First-principles data

PBE0-D3(BJ)//ωB97X-D3(BJ) gives the gas-phase dissociative electron attachment e⁻ + YH(OMe)2 → Y(OMe)2⁻ + H (remark: not checked against measurements) a 0 K thermochemical limit for the reaction of 2.05 eV.
PBE0-D3(BJ)//ωB97X-D3(BJ) predicts that the gas-phase dissociative electron attachment e⁻ + Ti(NH2)2(NMe2) → Ti(NH2)2⁻ + NMe2 (remark: not checked against measurements) has a 0 K thermochemical limit for the reaction of 3.17 eV.
ωB97M-V//ωB97X-D3(BJ) gives the gas-phase dissociative electron attachment e⁻ + SiH2(OMe2) → SiH(OMe2) + H⁻ (remark: not checked against measurements) a 0 K thermochemical limit for the reaction of 2.60 eV.
B2GP-PLYP-D3(BJ)//ωB97X-D3(BJ) predicts that the gas-phase ion-pair formation e⁻ + HfCl2(NEtMe) → HfCl2⁻ + NEtMe⁺ (rearranged) + e⁻ (remark: not checked against measurements) has a 0 K thermochemical limit for the reaction of 8.01 eV.
r2SCAN-D4//ωB97X-D3(BJ) gives the electron-induced loss of a singly charged bromine cation from gas-phase BF$_2$Br leaving neutral BF$_2$ and 2 free electrons (remark: not checked against measurements) a 0 K thermochemical limit for the reaction of 16.14 eV.
r2SCAN-D4//ωB97X-D3(BJ) gives the gas-phase dissociative electron attachment e⁻ + ScCl3(NH3) → ScCl3⁻ + NH3 (remark: not checked against measurements) a 0 K thermochemical limit for the reaction of -0.28 eV.
ωB97M-V//ωB97X-D3(BJ) gives the gas-phase electron-impact dissociative ionization e + Ga(O$_2$CH)$_3$ → Ga(O$_2$CH)$_2$⁺ + O$_2$CH + 2e (remark: not checked against measurements) a 0 K thermochemical limit for the reaction of 11.73 eV.
ωB97M-V//ωB97X-D3(BJ) predicts that the process SnS(g) + e⁻ → Sn(g) + S⁺(g) + 2e⁻ (remark: not checked against measurements; an atom's spin-orbit lowering may be too small) has a 0 K thermochemical limit for the reaction of 15.16 eV.
CCSD(T)//ωB97X-D3(BJ) predicts that the electron-induced loss of a singly charged fluorine cation from gas-phase BrF$_4$ leaving neutral BrF$_3$ and 2 free electrons (remark: not checked against measurements) has a 0 K thermochemical limit for the reaction of 18.31 eV.
ωB97M-V//ωB97X-D3(BJ) gives the gas-phase dissociative electron attachment e⁻ + Hf(NMe2)2(OMe) → Hf(NMe2)(OMe)⁻ + NMe2 (remark: not checked against measurements) a 0 K thermochemical limit for the reaction of 3.60 eV.
B2GP-PLYP-D3(BJ)//ωB97X-D3(BJ) gives the gas-phase dissociative ionization e⁻ + MoF5(NHMe) → MoF4(NHMe) + F⁺ + 2 e⁻ (remark: not checked against measurements) a 0 K thermochemical limit for the reaction of 20.75 eV.
r2SCAN-D4//ωB97X-D3(BJ) gives the PtO$_2$⁺ + O + 2e⁻ channel in electron ionization of gaseous PtO$_3$ (remark: not checked against measurements) a 0 K thermochemical limit for the reaction of 14.60 eV.
r2SCAN-D4//ωB97X-D3(BJ) predicts that gas-phase dissociative attachment (e + RuF₃(NH₂) → NH₂ + RuF₃⁻) (remark: not checked against measurements; a ground state's spin is unsure) has a 0 K thermochemical limit for the reaction of 0.08 eV.
ωB97M-V//ωB97X-D3(BJ) predicts that the HfH$_2$Cl⁺ + H + 2e⁻ channel in electron ionization of gaseous HfH$_3$Cl (remark: not checked against measurements) has a 0 K thermochemical limit for the reaction of 10.77 eV.
ωB97M-V//ωB97X-D3(BJ) predicts that the gas-phase dissociative ionization e⁻ + GaMe(dmae) → GaMe⁺ + dmae + 2 e⁻ (dmae: 2-dimethylaminoethoxo) (remark: not checked against measurements) has a 0 K thermochemical limit for the reaction of 10.57 eV.
B2GP-PLYP-D3(BJ)//ωB97X-D3(BJ) gives the Br-loss channel forming WBr⁻ in DEA to gaseous WBr$_2$ (remark: not checked against measurements; includes a large, rough spin-orbit shift; a ground state's spin is unsure) a 0 K thermochemical limit for the reaction of 2.41 eV.
PBE0-D3(BJ)//ωB97X-D3(BJ) predicts that the gas-phase electron-impact dissociative ionization e + MoCl$_3$(NH$_2$) → MoCl$_3$⁺ + NH$_2$ + 2e (remark: not checked against measurements) has a 0 K thermochemical limit for the reaction of 12.01 eV.
CCSD(T)//ωB97X-D3(BJ) gives the electron-induced loss of a singly charged fluorine cation from gas-phase OF$_2$ leaving neutral OF and 2 free electrons (remark: not checked against measurements) a 0 K thermochemical limit for the reaction of 18.95 eV.
PBE0-D3(BJ)//ωB97X-D3(BJ) predicts that the gas-phase dissociative ionization e⁻ + FeCpH(CO)2 → FeH(CO)2⁺ + Cp + 2 e⁻ (remark: not checked against measurements; a ground state's spin is unsure; a structure keeps a stray imaginary mode) has a 0 K thermochemical limit for the reaction of 11.37 eV.
ωB97M-V//ωB97X-D3(BJ) predicts that the gas-phase dissociative ionization e⁻ + GeF3Cl → GeF2Cl⁺ + F + 2 e⁻ (remark: not checked against measurements) has a 0 K thermochemical limit for the reaction of 14.58 eV.
r2SCAN-D4//ωB97X-D3(BJ) gives the dissociative attachment process e + AlHF → F⁻ + AlH in the gas phase (remark: not checked against measurements) a 0 K thermochemical limit for the reaction of 2.27 eV.
PBE0-D3(BJ)//ωB97X-D3(BJ) gives the gas-phase dissociative electron attachment e⁻ + BCl2(OH) → BCl(OH)⁻ (as loosely held pieces) + Cl (remark: not checked against measurements) a 0 K thermochemical limit for the reaction of 3.32 eV.
ωB97M-V//ωB97X-D3(BJ) predicts that the gas-phase ion-pair dissociation e⁻ + TaCl$_4$(OAc) → TaCl$_3$(OAc)⁺ + Cl⁻ + e⁻ (remark: not checked against measurements) has a 0 K thermochemical limit for the reaction of 7.01 eV.
r2SCAN-D4//ωB97X-D3(BJ) predicts that the gas-phase dissociative electron attachment e⁻ + BH3(PMe3) → BH2(PMe3)⁻ + H (remark: not checked against measurements) has a 0 K thermochemical limit for the reaction of 3.88 eV.
r2SCAN-D4//ωB97X-D3(BJ) predicts that electron-impact ion-pair formation of N⁺ and Br⁻ from gas-phase NBr (remark: not checked against measurements) has a 0 K thermochemical limit for the reaction of 13.89 eV.
r2SCAN-D4//ωB97X-D3(BJ) predicts that the gas-phase dissociative ionization e⁻ + SnMe2(OH) → SnMe2⁺ + OH + 2 e⁻ (remark: not checked against measurements) has a 0 K thermochemical limit for the reaction of 10.48 eV.
PBE0-D3(BJ)//ωB97X-D3(BJ) predicts that the gas-phase dissociative ionization e⁻ + CH3C≡CH → CH2C≡CH + H⁺ + 2 e⁻ (parent molecule: propyne) has a 0 K thermochemical limit for the reaction of 17.30 eV.
ωB97M-V//ωB97X-D3(BJ) predicts that the electron-induced loss of a singly charged hydrogen cation from gas-phase CHF$_2$OCH$_3$ leaving neutral CH$_3$OCF$_2$ and 2 free electrons (parent molecule: difluoromethyl methyl ether) has a 0 K thermochemical limit for the reaction of 17.86 eV.
B2GP-PLYP-D3(BJ)//ωB97X-D3(BJ) gives the electron-induced loss of a singly charged chlorine cation from gas-phase SiHFClBr leaving neutral SiHFBr and 2 free electrons (remark: not checked against measurements) a 0 K thermochemical limit for the reaction of 17.63 eV.
B2GP-PLYP-D3(BJ)//ωB97X-D3(BJ) gives the gas-phase dissociative electron attachment e⁻ + Ru(allyl)I(CO)3 → RuI(CO)3⁻ + allyl (remark: not checked against measurements) a 0 K thermochemical limit for the reaction of -0.41 eV.
ωB97M-V//ωB97X-D3(BJ) predicts that the reaction W(CO)$_5$(PH$_3$)(g) + e⁻ → W(CO)$_5$(g) + PH$_3$⁺(g) + 2e⁻ (remark: not checked against measurements) has a 0 K thermochemical limit for the reaction of 11.49 eV.
B2GP-PLYP-D3(BJ)//ωB97X-D3(BJ) gives the gas-phase dissociative electron attachment e⁻ + GaMe(OH) → GaMe + OH⁻ (remark: not checked against measurements) a 0 K thermochemical limit for the reaction of 1.20 eV.